compound  space group  functional  E_form [eV atom⁻¹]
Rb2NaVO4  P-421m  r²SCAN  -2.32
K2NaMnF6  I4/m  r2SCAN+U  -3.02
NaFeSe2  Pna21  r²SCAN  -0.77
Sc5Ni4Cd  P4/mmm  r²SCAN  -0.43
MoICl6  C2/m  r2SCAN+U+rVV10  -0.65
TiMoAs2  P21/m  r²SCAN  -0.65
YPt2Ga  Pnma  GGA-PBE  -1.05
Ca(O2)2  P4/mmm  r²SCAN  -1.20